| Formula | Space group | Case | Functional | Remark | Result |
|---|---|---|---|---|---|
| In6AlP7 | R3m | - | DFT-HSE06 | - | calculated largest energy gap near the Fermi level 1.619 eV; calculated energy separation between the highest filled and lowest empty states 1.619 eV |
| Ba4GeBr4 | C2/m | (001) surface, 10.0 Å film | HISS+SOC | - | calculated lowest direct bandgap 1.157 eV |
| Cs4HF2Br | Pmmm | - | rMS-RPBEl | doubtful: it includes the strain energy of another functional's geometry | formation energy referenced to the Pmmm phases of Cs4H3Br and Cs4F3Br 15.64 meV/atom |
| CoFe5 | P-3m1 | Zn-on-Co substitution, 12.5% Zn substitution | r2SCAN+rVV10 | - | density of states N(E) averaged over approximately E_F ± 0.4 eV 0.992 states/eV per atom; degree of spin polarisation around E_F -73.32 %; net spin magnetisation per cell 123.5 Bohr magnetons; highest spin magnetic moment among all atomic sites 2.882 Bohr magnetons |